trigonal AsTe₂ [P-3m1, No. 164] / GGA-PBEsol / lattice constant a 4.132 Å / lattice constant c 5.480 Å / density 6.765 g/cm³ / mean distance to the nearest neighbour 2.907 Å / shortest distance between two atoms 2.907 Å
triclinic Y₃PO₃ [P-1, No. 2], N(O) (site 3 of 3), 1-in-12 replacement / r2SCAN meta-GGA / lattice constant a 3.653 Å / lattice constant b 6.717 Å / lattice constant c 10.42 Å / mean distance from the doped site to its 4 nearest neighbours 2.247 Å / change in volume per atom 0.611 %
triclinic Mo₃WS₃Se₅ [P1, No. 1] / HSE06+D3 / lattice constant a 26.42 Å / lattice constant b 3.217 Å / lattice constant c 5.566 Å
trigonal NiCoFe₈ [P3m1, No. 156], Al(Fe) (site 5 of 8), doped with 12.5% aluminum / GGA-PBEsol (remark: doubtful) / lattice constant a 2.477 Å / lattice constant c 19.53 Å / mean distance from the doped site to its 12 nearest neighbours 2.489 Å / change in volume per atom 4.308 %
triclinic Zn₂Ag₃Mg₃ [P-1, No. 2] / GGA-PBEsol / lattice constant a 3.543 Å / lattice constant b 4.343 Å / lattice constant c 9.170 Å
tetragonal GaCd₂AgS₄ [I-42m, No. 121], Al(Cd), 1-in-8 replacement / r2SCAN meta-GGA / lattice constant a 5.813 Å / lattice constant c 11.03 Å / mean distance from the doped site to its 4 nearest neighbours 2.293 Å / change in volume per atom -0.545 %
tetragonal La₂SeS [P4/mmm, No. 123], Cl(S), 1-in-8 replacement / r2SCAN meta-GGA / lattice constant a 4.247 Å / lattice constant c 6.007 Å / mean distance from the doped site to its 6 nearest neighbours 3.121 Å / change in volume per atom 0.165 %
hexagonal Y₂TeS [P6₃/mmc, No. 194], Se(S), 1-in-8 replacement / r2SCAN meta-GGA / lattice constant a 4.069 Å / lattice constant c 14.01 Å / mean distance from the doped site to its 6 nearest neighbours 2.839 Å / change in volume per atom 0.793 %